InAlLa₂Ca₄O₂ in I4/mmm by LDA (VWN) → average DOS within approximately ±0.2 eV of the Fermi level 0.282 states/eV per atom